DFT results

defective anatase TiO₂ (12 f.u. cell, 4 Ti → Sb, 1 Ti vacancy), lowest-energy config. found, stress σ = 0, s.g. P1, ideal anatase axes a ≤ b / PBEsol on r2SCAN+rVV10 geometries (remark: this method missed its lab check) / a-axis high-frequency permittivity ε∞: 5.24 / bb component of the electronic dielectric tensor: 5.25 / electronic (ion-clamped) permittivity along c: 5.08
perovskite SrTiO3 with 2 Bi for Sr and 2 Sc for Ti in 8 formula units, one quasi-random cell, stress-free, space group Cc, pseudocubic axes a ≤ b ≤ c / PBEsol (remark: the same calculation in PBEsol on the r2SCAN+rVV10 structure missed its lab check) / a-axis high-frequency permittivity ε∞: 5.87 / bb component of the electronic dielectric tensor: 5.75 / electronic (ion-clamped) permittivity along c: 5.75
Al/Nb-substituted SrZrO₃ in the perovskite structure (1 Zr-site Al and 1 Zr-site Nb per 8 f.u.), stress-free P-1 structure, most stable ordering found, pseudocubic frame with a ≤ b ≤ c / LDA (remark: the same calculation in PBEsol on the r2SCAN+rVV10 structure missed its lab check) / a-axis high-frequency permittivity ε∞: 4.70 / bb component of the electronic dielectric tensor: 4.71 / electronic (ion-clamped) permittivity along c: 4.70
anatase-phase TiO₂/SnO₂ superlattice with (001) interfaces, 5 cation planes alternating with 1, at zero stress, I-4m2 space group, undistorted anatase axes ordered a ≤ b / LDA (remark: the same calculation in PBEsol on the r2SCAN+rVV10 structure missed its lab check) / a-axis high-frequency permittivity ε∞: 6.37 / bb component of the electronic dielectric tensor: 6.37 / electronic (ion-clamped) permittivity along c: 5.80
(Ga, Sb) co-doped rutile TiO₂ with 1 Ga and 1 Sb on Ti sites in 16 formula units, most favourable arrangement found, vanishing stress tensor, Fmm2, reference rutile cell axes with a ≤ b / PBEsol on r2SCAN+rVV10 geometries (remark: this method missed its lab check) / a-axis high-frequency permittivity ε∞: 6.85 / bb component of the electronic dielectric tensor: 6.85 / electronic (ion-clamped) permittivity along c: 8.17
superlattice of alternating (110) layers of perovskite SrZrO₃ and BaZrO₃, alternating layers 1 and 1 cation planes thick, unstressed, P42mc structure, pseudocubic setting with a ≤ b / LDA (remark: the same calculation in PBEsol on the r2SCAN+rVV10 structure missed its lab check) / a-axis high-frequency permittivity ε∞: 4.80 / bb component of the electronic dielectric tensor: 4.80 / electronic (ion-clamped) permittivity along c: 4.83
superlattice of alternating (110) layers of perovskite BaTiO₃ and BaZrO₃, alternating layers 1 and 1 cation planes thick, unstressed, P4mm structure, pseudocubic setting with a ≤ b / PBEsol (remark: the same calculation in PBEsol on the r2SCAN+rVV10 structure missed its lab check) / a-axis high-frequency permittivity ε∞: 5.48 / bb component of the electronic dielectric tensor: 5.48 / electronic (ion-clamped) permittivity along c: 5.08
Ruddlesden-Popper Ca4Zr3O10, (001) film at -2% biaxial strain, space group P21/c, the ideal Ruddlesden-Popper cell's axes a ≤ b / LDA (remark: the same calculation in PBEsol on the r2SCAN+rVV10 structure missed its lab check; the Ruddlesden-Popper cell can't hold tilts that may lower it) / a-axis high-frequency permittivity ε∞: 4.49 / bb component of the electronic dielectric tensor: 4.49 / electronic (ion-clamped) permittivity along c: 4.42
rock-salt MgO with 1 Hf for Mg and 1 Mg vacancy in 16 formula units, lowest arrangement found, stress-free, space group I4/mmm, pseudocubic axes a ≤ b ≤ c / PBEsol on r2SCAN+rVV10 geometries (remark: this method missed its lab check) / a-axis high-frequency permittivity ε∞: 3.30 / bb component of the electronic dielectric tensor: 3.30 / electronic (ion-clamped) permittivity along c: 3.29
superlattice of alternating (111) layers of perovskite CaTiO₃ and CaZrO₃, 2/2 SL, zero-stress cell, space group 7 (Pc), pseudocubic frame, a ≤ b ≤ c / LDA (remark: the same calculation in PBEsol on the r2SCAN+rVV10 structure missed its lab check) / a-axis high-frequency permittivity ε∞: 5.37 / bb component of the electronic dielectric tensor: 5.42 / electronic (ion-clamped) permittivity along c: 5.42
LaLuO₃ crystallized in a perovskite lattice, -2% biaxial strain in the (110) film plane, Pnma symmetry, axes of the pseudocubic cell with a ≤ b / PBEsol on r2SCAN+rVV10 geometries (remark: this method missed its lab check) / a-axis high-frequency permittivity ε∞: 4.73 / bb component of the electronic dielectric tensor: 4.73 / electronic (ion-clamped) permittivity along c: 4.52
Ruddlesden-Popper Sr5Ti4O13 with 2 Al for Ti and 1 O vacancy in 2 formula units, lowest arrangement found, stress-free, space group C2, the ideal Ruddlesden-Popper cell's axes a ≤ b / PBEsol (remark: the same calculation in PBEsol on the r2SCAN+rVV10 structure missed its lab check) / a-axis high-frequency permittivity ε∞: 5.23 / bb component of the electronic dielectric tensor: 5.23 / electronic (ion-clamped) permittivity along c: 5.10
KTaO₃ crystallized in a perovskite lattice, (111) film at 0% biaxial strain, space group Pm-3m, pseudocubic axes a ≤ b ≤ c / LDA (remark: the same calculation in PBEsol on the r2SCAN+rVV10 structure missed its lab check) / a-axis high-frequency permittivity ε∞: 5.48 / bb component of the electronic dielectric tensor: 5.48 / electronic (ion-clamped) permittivity along c: 5.48
Nb-substituted perovskite KTaO₃ (4 Nb on Ta sites per 8 formula units), Cc (No. 9), one stress-free SQS cell, pseudocubic setting with a ≤ b ≤ c / LDA (remark: the same calculation in PBEsol on the r2SCAN+rVV10 structure missed its lab check) / a-axis high-frequency permittivity ε∞: 5.75 / bb component of the electronic dielectric tensor: 5.76 / electronic (ion-clamped) permittivity along c: 5.76
(Y, Mo) co-doped rutile TiO₂ with 2 Y and 1 Mo on Ti sites in 16 formula units, lowest-energy configuration found, relaxed to zero stress, space group P1, parent rutile axes with a ≤ b / PBEsol (remark: the same calculation in PBEsol on the r2SCAN+rVV10 structure missed its lab check; the rutile cell is partly reconstructed; the rutile cell can't hold a distortion that may lower it) / a-axis high-frequency permittivity ε∞: 6.61 / bb component of the electronic dielectric tensor: 6.59 / electronic (ion-clamped) permittivity along c: 7.51
anatase TiO2 with 1 Dy for Ti and 1 interstitial H in 16 formula units, lowest arrangement found, stress-free, space group P1, the ideal anatase cell's axes a ≤ b / LDA (remark: the same calculation in PBEsol on the r2SCAN+rVV10 structure missed its lab check) / a-axis high-frequency permittivity ε∞: 6.43 / bb component of the electronic dielectric tensor: 6.61 / electronic (ion-clamped) permittivity along c: 5.98
Ba-substituted perovskite SrTiO₃ (4 Ba on Sr sites per 8 formula units), one quasi-random cell, (110) film clamped to the lattice of SrRuO3, space group Ama2, pseudocubic axes a ≤ b / LDA (remark: the same calculation in PBEsol on the r2SCAN+rVV10 structure missed its lab check; functionals give different space groups; for one orientation of the dopants) / a-axis high-frequency permittivity ε∞: 6.32 / bb component of the electronic dielectric tensor: 6.32 / electronic (ion-clamped) permittivity along c: 6.49